Simulation summary

Pb2STe [R-3m, No. 166], uniaxially strained by +1% along [11-20]
functional: MACE-MPA-0 (machine-learned potential)
V/N: 31.4 Å3/atom